Calculated properties

Task: estimate the r2SCAN meta-GGA result for CaAg4Sb2(0001) surface (R-3m, No. 166) (outermost layer Ag, subsurface Ag and Sb).
Answer: γ_surf 0.7 J/m2

Q: What does r2SCAN meta-GGA give for A15 triniobium aluminide(100) surface (outermost layer a half-occupied layer of Nb, subsurface Nb2Al)?
A: The γ_surf is 2.2 J/m2.

Q: What does r2SCAN meta-GGA give for Ca3Zn(100) surface (Cmcm, No. 63) (outermost layer Ca3Zn, subsurface Ca3Zn)?
A: The γ_surf is 0.6 J/m2.

Task: estimate the r2SCAN meta-GGA result for the (100) surface of C15 LaPt2 (Fd-3m) (ending in half a plane of La over 2 Pt).
Answer: γ_surf 1.3 J/m2

Q: What does r2SCAN+rVV10 give for copper tantalum telluride(100) surface (P-43m, No. 215) (outermost layer a half-occupied layer of Cu, subsurface 2 Te)?
A: The γ_surf is 0.6 J/m2.

Task: estimate the r2SCAN meta-GGA result for KLi2BO3(100) surface (Pnma, No. 62) (outermost layer K, subsurface O).
Answer: γ_surf 0.7 J/m2

Task: estimate the r2SCAN meta-GGA result for CsCl-type RhIn(100) surface (Pm-3m, No. 221) (outermost layer a half-occupied layer of In, subsurface Rh).
Answer: γ_surf 1.5 J/m2

Q: What does r2SCAN meta-GGA give for Sc5Sb3(011) surface (Pnma, No. 62) (outermost layer Sb, subsurface Sc)?
A: The γ_surf is 1.0 J/m2.